Calculated properties

r2SCAN + spin-orbit coupling gives Hg2SnSiAs4 (I-4, No. 82) (remark: The undoped crystal's own electrons and holes change the coefficient by 10 μV/K or more up to 10¹⁹ per cm³ at 300 K, up to 10²⁰ at 600 K and up to 10²⁰ at 900 K, and the second set's often at heavier doping and lower temperature too. Those values, of which some even have their sign reversed, hang on the gap, and on giving electrons and holes the same relaxation time. r2SCAN usually makes a gap too narrow) a thermopower of the undoped material at room temperature assuming DOS-proportional scattering of -94 μV K⁻¹, a thermopower of the undoped material at 600 K assuming DOS-proportional scattering of -62 μV K⁻¹ and a thermopower of the undoped material at 900 K assuming DOS-proportional scattering of -47 μV K⁻¹.